Calculated properties

Formula  Space group  Case  Functional  Result  expt.
ordered TaW0.5Mo0.5N2  P-6m2  Nb-for-W substitution, 1 in 4  PBE  lattice constant a 2.894 Å; lattice constant c 11.67 Å; mean distance from the doped site to its 6 nearest neighbours 2.183 Å; change in volume per atom 0.300 %  -
ThSbSe  P4/nmm  -  r2SCAN  lattice constant a 4.289 Å; lattice constant c 8.788 Å  -
ordered Sn0.125Ge0.625Si0.25  P3m1  -  PBE  lattice constant a 4.084 Å; lattice constant c 13.47 Å  -
Si3GeO8  Cmmm  Al substituting for Si (site 2 of 2), 1 in 6  r2SCAN  lattice constant a 5.993 Å; lattice constant b 6.079 Å; lattice constant c 5.481 Å; mean distance from the doped site to its 6 nearest neighbours 1.862 Å; change in volume per atom 1.872 %  -
OsO3  Pm-3m  N substituting for O, 1 in 24  PBE  lattice constant a 3.759 Å; mean distance from the doped site to its 2 nearest neighbours 1.825 Å; change in volume per atom 0.103 %  -
Nb2TaCN2  P3m1  F-for-C substitution, 1 in 4  PBE  lattice constant a 2.981 Å; lattice constant c 8.739 Å; mean distance from the doped site to its 6 nearest neighbours 2.327 Å; change in volume per atom 0.728 %  -
ordered Hf0.5Zr0.5SeTe  P2/m  Sb-for-Te substitution, 12.5% Sb  PBE+D3(BJ)  lattice constant a 6.389 Å; lattice constant b 3.726 Å; lattice constant c 6.597 Å; mean distance from the doped site to its 3 nearest neighbours 2.899 Å; change in volume per atom -1.177 %  -
C54 TiGe2  Fddd  Hf-for-Ti substitution, 12.5% Hf  r2SCAN  lattice constant a 5.059 Å; lattice constant b 8.657 Å; lattice constant c 8.795 Å; mean distance from the doped site to its 10 nearest neighbours 2.834 Å; change in volume per atom 1.372 %  -
zincblende Sn0.5Ge0.5  -  As-for-Ge substitution, 6.25% As  PBE  lattice constant a 6.224 Å; mean distance from the doped site to its 4 nearest neighbours 2.744 Å; change in volume per atom 0.897 %  -
VGaSe4  I-4  Cd-for-Ga substitution, 12.5% Cd  PBEsol  lattice constant a 5.442 Å; lattice constant c 10.19 Å; mean distance from the doped site to its 4 nearest neighbours 2.624 Å; change in volume per atom 0.214 %  -
NbInP2Br2  -  ultrathin sheet  PBE  lattice constant a 3.723 Å; lattice constant b 6.894 Å; mean distance to the nearest neighbour 2.545 Å; height between the outermost atoms 3.164 Å; mean distance from Nb to its 3 nearest neighbours 2.402 Å  -
PtK2Cl4  P4/mmm  Se-for-Cl substitution, 1 in 16  r2SCAN  lattice constant a 7.102 Å; lattice constant c 4.108 Å; mean distance from the doped site to its nearest neighbour 2.338 Å; change in volume per atom 1.466 %  -
rocksalt AgBr  Fm-3m  -  r2SCAN  lattice constant a 5.783 Å  a = 5.774 Å (fcc)
Zn4CdMgO6  P1  -  PBEsol  lattice constant a 6.220 Å; lattice constant b 6.220 Å; lattice constant c 8.757 Å  -
BiSb3  R3m  Ga-for-Sb substitution (next to 6 Sb), 1 in 21  PBEsol  lattice constant a 4.322 Å; lattice constant c 22.77 Å; mean distance from the doped site to its 6 nearest neighbours 2.972 Å; change in volume per atom -1.406 %  -
PtCo2Fe  C2/m  Ni-for-Co substitution, 8.33% Ni  LDA  lattice constant a 8.323 Å; lattice constant b 2.581 Å; lattice constant c 4.397 Å; mean distance from the doped site to its 12 nearest neighbours 2.545 Å; change in volume per atom -0.039 %  -
In2CaSi2  P4mm  -  PBEsol  lattice constant a 4.357 Å; lattice constant c 7.154 Å  -
ZrWAl6  C2/m  Sn substituting for Al (next to 8 Al, 2 W and 2 Zr), under +1% of biaxial strain in the (001) plane ({101} on the underlying tetragonal axes), 8.33% Sn  PBEsol  lattice constant a 9.490 Å; lattice constant b 3.883 Å; lattice constant c 7.734 Å; mean distance from the doped site to its 12 nearest neighbours 2.912 Å; change in volume per atom 1.189 %  -
Fe3Pt2Pd3Ni4  P2/m  Au substituting for Pt, 1 in 4  PBEsol  lattice constant a 5.268 Å; lattice constant b 3.677 Å; lattice constant c 8.311 Å; mean distance from the doped site to its 12 nearest neighbours 2.654 Å; change in volume per atom 0.545 %  -
BiPtSc  F-43m  -  PBEsol  lattice constant a 6.447 Å; density 11.13 g/cm³; mean distance to the nearest neighbour 2.792 Å; mean distance from Sc to its 4 nearest neighbours 2.792 Å  -
double perovskite WNiSr2O6  I4/m  N-for-O substitution (6-fold site), 16.7% N  r2SCAN  lattice constant a 5.571 Å; lattice constant c 7.672 Å; mean distance from the doped site to its 2 nearest neighbours 1.847 Å; change in volume per atom -3.035 %  -
AlWNbC  P63mc  -  r2SCAN  lattice constant a 3.053 Å; lattice constant c 13.68 Å  -
CaCdF4  R-3m  Al substituting for Ca, 1 in 4  PBE  lattice constant a 3.919 Å; lattice constant c 19.32 Å; mean distance from the doped site to its 8 nearest neighbours 2.222 Å; change in volume per atom 2.694 %  -
ordered Hf0.25Zr0.75O2  Pmm2  -  r2SCAN  lattice constant a 3.593 Å; lattice constant b 7.183 Å; lattice constant c 5.212 Å  -